First-principles data

[r2SCAN molecular dynamics] (111) surface of copper, initially bare, with 13.7 hydrogen atoms added per square nanometer, recoil ejection of CuH from the surface, CuH incl. shared ligands, outward surface-normal recoil of 5.716 eV (one trajectory), 9 Cu-Cu, 2 Cu-H, 2 H-Cu surface bonds, Cu 0.79 Å below the top atom, 0.66 nm² cell, 0 K, fragment: kicked atoms plus attached ligands, detached ones removed: kinetic energy of the departing fragment along the normal (at 132.57 fs) = 0.50 eV, kinetic energy of the departing fragment along the normal (at 180.97 fs) = 0.27 eV
[harmonic transition-state theory on rev-vdW-DF2] reaction Ru(Me-amd)2(CO)2* → Ru(Me-amd)(CO)2* + Me-amd* on Ru(0001) precovered with 4.4 C2H5 per nm², 1.59 nm² cell, Me-amd: N,N'-dimethylacetamidinate (remark: this method missed its lab check on clean surfaces' barriers; the layer rearranges into a higher form than its reference, and a lower one may exist; the search may have missed a lower arrangement of the layer; DFT didn't follow the whole path; may be too fast, as any rise to the separated fragments isn't counted): log10 of the forward rate constant in s⁻¹ (200 °C) = 9.5, log10 of the forward rate constant in s⁻¹ (300 °C) = 10.2, log10 of the forward rate constant in s⁻¹ (400 °C) = 10.7, log10 of the reaction probability per collision from the gas (300 °C, if the layer doesn't block it) = 0.0
[PBEsol on HSE06 geometries] rutile (titanium dioxide), manganese atom occupying a titanium lattice site, charge 0, spin 3/2, about D2h symmetry, nucleus: Ti with 6 O at 1.92 to 2.00 Å, 3.56 Å from the atom with the most spin, mean of 4 alike (remark: not checked against measurements): quadrupole coupling eQVzz/h of ⁴⁷Ti = -18.3 MHz
[ωB97M-V/C-PCM//B3LYP-D4] aqueous oxidation of the Si-Si bond of Si(OH)3-SiH2BH3⁻ (a cluster model of boron-doped silicon) by peracetic acid, microsolvated by 3 additional waters, etchant at 1 mol L⁻¹, alternative to the lowest-energy path found, oxidation in a single step (remark: this method missed its lab check): Gibbs energy barrier at 25 °C (largest rise from the reactants or any minimum reached first) = 102.4 kJ/mol
[r2SCAN on r2SCAN+rVV10 geometries] (-111)-oriented monoclinic ZrO2 after surface hydroxylation (4.5 × 10¹⁴ OH/cm² in bridging sites), N atom (in C6H16HfN2; bonded to 2 C and Hf; accepting an H bond from O) of the adsorbed product of the step O-H* + O-Hf(NEtMe)3* → (O)2Hf(NEtMe)2* + HNEtMe (earlier: Hf(NEtMe)4 binds at O-H and loses NEtMe as HNEtMe), surface coverage 0.75 nm⁻² (remark: the product may have lower forms): Bader charge of N (ground state) = -1.30 e, Bader charge of N (with the core hole, counting its charge) = -1.20 e, adsorbate's gain of Bader electrons with the core hole (which overstates the charge transfer) = 0.23
[HSE06 on r2SCAN+rVV10 geometries] unsupported (010) nanosheet comprising 8 cationic layers of orthorhombic Pca21-Hf0.5Zr0.5O2, polar axis along c, alternating Hf and Zr planes, 2 H2O adsorbed per 27 Å² surface cell on each side (remark: not checked against measurements): energy relative to the bulk monoclinic (P21/c) phase and free H2O at 0 K = 53.1 meV per cation
[r2SCAN on HSE06 geometries] C-type yttrium oxide, complex of an interstitial hydrogen atom and a nitrogen atom occupying an oxygen lattice site, charge +1, spin 1/2, about C1 symmetry, nucleus: N with 1 H at 1.04 Å and 4 Y at 2.40 to 2.60 Å, part of the defect and with the most spin (remark: this charge is never the stable one): net spin on the atom (in its Voronoi cell) = 0.691 electrons
[HISS] amorphous gallium zinc oxide (Ga:Zn = 1:1 in atomic ratio) with interstitial oxygen, site that relaxes to a peroxide ion in charge state 0, with one O bonded to two Ga at 1.92 and 1.93 Å and the second O to two Zn at 2.04 and 2.13 Å (remark: a learned potential made the glass; not checked against measurements, and a related check on crystals missed; a single hole may be bound too weakly; one site in one model; may include the glass's own relaxation; includes a lasting rearrangement of the glass; a lower form of another sort isn't counted): transition level below conduction band (-1/-2) = 2.57 eV, transition level above valence band (-1/-2) = 1.19 eV
[rev-vdW-DF2] hydroxylated monoclinic HfO2(001), with 7.6 bridging OH per nm², band of the O-H stretch of hydrogen-bonded OH bonded to two Hf (the higher in wavenumber of 2 such; one mode per cell) at the reacting site after the step O-H* + MoO2Cl2 → O-MoO2Cl* + HCl, 1.1 nm² cell (remark: such values missed their lab check in r2SCAN+rVV10; the product may have lower forms): harmonic wavenumber = 3152 cm-1
[r2SCAN+rVV10] nonpolar orthorhombic Pbcn Hf0.5Zr0.5O2 co-doped with 3.12% Y on the cation sublattice and 1.56% H on the anion sublattice, relaxed lattice parameters and positions (zero stress), one Zr16Hf15YO63H SQS, no configurational averaging (remark: not checked against measurements): calculated band gap (counting any defect levels) = 4.97 eV
[PBEsol on HSE06 geometries] 4H-silicon carbide, complex of a boron atom occupying a carbon lattice site and an aluminum atom occupying a silicon lattice site, 4H polytype, charge +1, spin 1/2, on the hexagonal site of Si and the quasi-cubic site of C, about Cs symmetry, nucleus: Al with 3 C at 1.93 Å and 1 B at 2.38 Å, part of the defect, 2.38 Å from the atom with the most spin (remark: this charge is never the stable one; probably depends on the cell's size; the isotropic part lacks core polarization): isotropic ²⁷Al hyperfine coupling a = -4.87 MHz, axial ²⁷Al hyperfine coupling b (A∥ = a + 2b) = 0.82 MHz
[DFT (r2SCAN)] Ba- and Ta-codoped o-ZrO2 (Pca2₁), Ba at 6.25% and Ta at 12.5% of the cation sublattice, no applied stress, Zr26Ta4Ba2O64 quasirandom supercell (one configuration), homogeneous reversal via polar-spacer layer interchange (remark: the same calculation in r2SCAN+rVV10 missed its lab check; real films switch at far lower fields): intrinsic coercive field from the path's steepest slope (forward) = 8.6 MV/cm, intrinsic coercive field from the path's steepest slope (backward) = 7.8 MV/cm
[HISS] amorphous indium gallium oxide (In:Ga = 2:1 in atomic ratio) with interstitial chlorine, where at net charge -1 it sits as a chloride ion forming a 2.28 Å Cl–Ga bond plus 2.78 Å and 2.86 Å Cl–In bonds, electron chemical potential at the CBM, referred to (1/2)Cl2 (remark: a learned potential made the glass; not checked against measurements; one site in one model): formation energy (charge -1) = -0.76 eV
[LAK on r2SCAN geometries] a-InGaO (In:Ga = 1:2), O atom (bonded to 2 In and 1 Ga at 1.80 to 2.31 Å), sample 8, generated by quenching, no defect introduced (remark: such values missed their lab check; a learned potential made the glass): quadrupole coupling C_Q of ¹⁷O = 4.52 MHz
[r2SCAN-D4/SMD//B3LYP-D4] the aqueous cleavage of the Si-Sb bond of SiF3-SbH2 (a cluster model of antimony-doped silicon) by HF2⁻, 3 further explicit waters, etchant at 1 mol/L, associative path (remark: this method missed its lab check): Gibbs energy barrier at 25 °C (largest rise from the reactants or any minimum reached first) = 26.7 kJ/mol, log10 of the Eyring rate per bond in s⁻¹ (25 °C, 1 mol/L of etchant) = 8.1
[RPBE//rev-vdW-DF2] OH adsorbed on the Ir(111) surface with 3.1 preadsorbed acetylacetonate ligands per nm², 1.61 nm² cell, acac: acetylacetonate (remark: the same calculation in rev-vdW-DF2 missed its lab check on clean surfaces; the layer rearranges into a lower form than its reference; an adsorbed state may be short-lived; the layer has a lower arrangement that the search missed; the search may have missed a lower arrangement of the layer; the clean surface's cell may differ in width): change in adsorption energy from the clean surface (positive if weaker) = 0.21 eV
[DFT (r2SCAN)] non-crystalline InGaZnO4 formed by cooling at 3 kelvin per picosecond, O atom (bonded to 1 In, 1 Ga and 1 Zn; 3.65 Å from the defect) at an O vacancy (charge +2; the missing O was bonded to 1 In and 1 Ga; nearest metals In at 2.3 Å, Zn at 2.9 Å, Ga at 3.1 Å, In at 3.2 Å and In at 3.3 Å) (remark: not checked against measurements; a learned potential made the glass; includes a lasting rearrangement of the glass; without the cell's charged background, about 0.2 eV higher per unit of positive charge; with the core hole its sign may differ): initial-state O 1s binding-energy shift (relative to its element's mean in the defect-free film) = 0.38 eV, initial-state O 1s binding-energy shift (relative to the same atom without the defect) = 0.26 eV
[DD-r2SCAN] GaAs (gallium arsenide), complex of a gallium vacancy and a tellurium atom occupying an arsenic lattice site, total magnetic moment 1 μB for q = -1 and 0 μB for q = -2: mass-weighted displacement ΔQ between the charge states (-1/-2) = 3.23 amu^½ Å, largest displacement of an atom between the charge states (-1/-2) = 0.24 Å
[PBEsol ΔSCF on r2SCAN+rVV10 geometries] amorphous Si3N4 slab terminated by NH2 (4.3 nm⁻²) and NH (4.3 nm⁻²), O atom (in C11H20O2; bonded to C, and to Si of the surface; accepting an H bond from O) of reacted 2,2,6,6-tetramethyl-3,5-heptanedione (enol) (inserted into a surface Si-N bond), surface coverage 0.43 nm⁻² (remark: not checked against measurements; one small patch, and a learned potential made the glass; the surface is metastable, as it has a lower form; other products may be lower): core-level O 1s binding-energy shift (relative to O bonded to C in gaseous Hthd) = -1.32 eV
[transition-state theory on r2SCAN+rVV10] a single Pd adatom on Pt(111) (remark: this method missed its lab check on barriers; the program warned about an electronic state): rate per path of hopping in the easiest direction (25 °C) = 1.2e+08 s⁻¹, rate per path of hopping in the easiest direction (100 °C) = 8.7e+08 s⁻¹, rate per path of hopping in the easiest direction (250 °C) = 8.4e+09 s⁻¹, rate per path of hopping in the easiest direction (400 °C) = 3e+10 s⁻¹
[PW6B95-D3(BJ)//ωB97X-D3(BJ)] gas-phase reaction Mo(CO)5 + SiH3NHSiH3 → MoH(N(SiH3)2)(CO)5, second reactant: a molecular model of an imide bridge; surface modeled: silicon nitride (remark: not checked against measurements; the path may end in a higher isomer of the product): reaction enthalpy at 298 K = 30.1 kJ/mol
[ωB97M-V//r2SCAN+rVV10] SiH2Cl2 adsorbed on fluorinated bixbyite In2O3(111), with 10.1 F per nm², coverage 0.56 per nm², intact (remark: not checked against measurements; one of several forms of this termination; at best metastable, as a reacted form is lower in r2SCAN+rVV10): adsorption energy (negative if bound) = -0.80 eV
[DFT (r2SCAN)] a-InGaO (In:Ga = 1:5), Ga atom (bonded to 5 O; 3.56 Å from the defect) at an O vacancy (charge +2; the missing O was bonded to 3 Ga; nearest metals Ga at 2.1 Å, Ga at 2.5 Å, Ga at 2.8 Å, Ga at 3.1 Å and Ga at 3.2 Å) (remark: such values missed their lab check; a learned potential made the glass): quadrupole coupling C_Q of ⁷¹Ga = -23.1 MHz, field-gradient asymmetry η = 0.22
[DFT (r2SCAN)] zinc-blende InP (space group F-43m), O on P's site next to interstitial H, charge +2, Cs symmetry, local vibrational mode: the 3rd highest of 5, a bend or wag of H across its bond to O (remark: the structure may be metastable in r2SCAN): share of the mode's kinetic energy (on the defect's H) = 0.94, share of the mode's kinetic energy (on the defect's O) = 0.05, angle of the motion from a ⟨100⟩ direction (for the defect's H) = 15 degrees
[r2SCAN ΔSCF on r2SCAN+rVV10 geometries] AlN(0001), with three F for every four top Al atoms, surface F atom (bonded to Al; 0.1 Å below the adsorbate-free surface's top heavy atom; one of 4 alike) beside intact adsorbed TiCl4, coverage 1.00 per nm² (remark: its lab check passed, but had no case like this; the slab has an unscreened polarization field; the slab's own field lowers the top's lines by roughly 0.55 eV against the substrate's; a bond of the surface opens): core-level F 1s binding energy (from the vacuum level of the adsorbate-free surface, calibrated to one measured line) = 690.01 eV
[rev-vdW-DF2//r2SCAN+rVV10] α-cristobalite SiO2(101) at a hydroxyl coverage of 4.9 nm⁻² (one OH per silanol Si), reaction Mg-O-H* + Ti(OMe)4 → Mg-O-Ti(OMe)3* + MeOH (next cycle's ligand exchange; following O-H* + MgCp2 → O-Mg(C5H5)* + CpH and then O-Mg(C5H5)* + H2O → O-Mg(OH)* + CpH; the grafted Mg is bonded to two O and one OH of the surface), in-plane supercell area of 1.63 nm² (remark: not checked against measurements; the starting surface has a lower form): adsorption energy before reaction (negative if bound) = -1.87 eV, reaction energy (from the separated reactants to the separated products) = -0.74 eV, reaction energy (from the separated reactants to the adsorbed products, before desorption) = -1.54 eV, desorption energy of the gaseous product = 0.79 eV
[r2SCAN molecular dynamics] bare Ge(100), with buckled dimers (p(2×2)), one impact of a neutral 50 eV Ar atom, incident along the normal, aimed at a point 0.1 Å from the highest Ge atom, on a line that passes 0.10 Å from Ge at the top and 1.87 Å from Ge 1.6 Å below the top, slab at 0 K, depths below the host's highest atom, negative above it (remark: one trajectory, not a mean): distance from the projectile to its nearest atom (at 0.8 fs) = 3.87 Å, distance from the projectile to its nearest atom (at 5 fs) = 3.22 Å, distance from the projectile to its nearest atom (at 9.2 fs) = 2.58 Å, distance from the projectile to its nearest atom (at 13.5 fs) = 1.94 Å, distance from the projectile to its nearest atom (at 18.2 fs) = 1.36 Å, distance from the projectile to its nearest atom (at 20.3 fs) = 1.31 Å
[r2SCAN+rVV10] Se-doped monoclinic HfO2 (P21/c) with Se on 3.12% of anion sites, supercell of Hf32O62Se2, σij = 0 for all components: mean static permittivity (at fixed strain) = 19.0, lowest principal static permittivity (at fixed strain) = 15.7, middle principal static permittivity (at fixed strain) = 19.4, highest principal static permittivity (at fixed strain) = 21.9
[hybrid DFT (HSE06)] V_O + H near the interface of a-La2O3 on a-SiO2, in the amorphous La2O3, 1.8 Å away from interface 1 (remark: one site in one model; the passivant doesn't stay bonded at the defect): net spin moment (charge state +3) = 0.00 μB, length of the H atom's shortest bond, to O (charge state +3) = 1.006 Å, intrinsic atomic orbital (IAO) charge of the H atom (charge state +3) = 0.34 e
[LAK on r2SCAN geometries] a-In–Ga–Zn–O with cation ratio In:Ga:Zn = 1:1:2, O atom (bonded to 1 Ga and 2 Zn; 3.16 Å from the defect) at an O vacancy holding one H (charge +1; as H on metal; the missing O was bonded to 1 Ga and 3 Zn; nearest metals Zn at 1.8 Å, Zn at 1.8 Å, Zn at 2.2 Å, Ga at 2.7 Å and Zn at 3.3 Å) (remark: such values missed their lab check; a learned potential made the glass): quadrupole coupling C_Q of ¹⁷O = 4.98 MHz
[RPBE] H interstitial at the coincidence interface between tetragonal MoSi2(110) and N-terminated TaN(0001) (WC structure), 1 solute per 0.71 nm², 4:9 surface unit cell match, twist angle 0.1°, TaN strain 2.8% and 2.5% (remark: the same calculation in r2SCAN missed its lab check; an idealized interface, with no sites tried inside the TaN; the fracture surfaces are metastable): Rice-Wang change in the work of separation per solute atom (negative if embrittling) (solute on the MoSi2 fracture surface) = -0.48 eV
[HSE06 on r2SCAN geometries] a-In–Ga–Zn–O with cation ratio In:Ga:Zn = 1:2:1, O atom (bonded to 1 In, 2 Ga and 1 Zn; 3.01 Å from the defect) at an O vacancy (charge +2; the missing O was bonded to 1 In, 1 Ga and 1 Zn; nearest metals Ga at 1.9 Å, Zn at 2.1 Å, In at 3.0 Å, In at 3.1 Å and In at 3.4 Å) (remark: such values missed their lab check; a learned potential made the glass; the structure isn't a minimum in HSE06; includes a lasting rearrangement of the glass; the sign means little, as η is near 1): quadrupole coupling C_Q of ¹⁷O = -2.96 MHz